Calculated properties

According to r²SCAN on r²SCAN+rVV10 geometries, a surface Hf atom (bonded to 6 O, and to O of the adsorbate; 3.9 Å below the adsorbate-free surface's top heavy atom) beside intact adsorbed HCOOH on non-crystalline HfO2 carrying 6.7 fluorine atoms per nm² of surface (at a coverage of 0.84/nm²) (remark: one small patch, and a learned potential made the glass; the surface is metastable, as it has a lower form; at best metastable, as a reacted form is lower; a bond of the surface opens) has an initial-state Bader charge of Hf (no core hole) of 2.66 e and a net Bader charge of the core-ionized hafnium atom, core-hole charge included of 2.79 e.